First-principles data

| crystal | space group | case | theory | DOS near EF (about ±0.2 eV) [states/eV per atom] |
|---|---|---|---|---|
| IrNiSi2(110) | Pmm2, No. 25 | d_slab = 8.9 Å | RPBE | 0.324 |
| PtGa(001) | P213, No. 198 | d_slab = 7.5 Å | PBE | 0.322 |
| TaWN2(11-20) | P-6m2, No. 187 | d_slab = 5.8 Å | PBE | 0.605 |
| Zr2OsCu(110) | P4/mmm, No. 123 | d_slab = 9.2 Å | WC | 0.779 |